According to r²SCAN, Cl-for-Al substitution at the Σ5 (210)[001] symmetric tilt grain boundary in NiAl of CsCl type (replacing aluminum 0.5 Å from the grain-boundary plane, one solute atom for every 0.73 nm²) (remark: not checked against measurements) has a ΔE_seg from a substitutional site in bulk NiAl (negative = attractive) of -1.26 eV.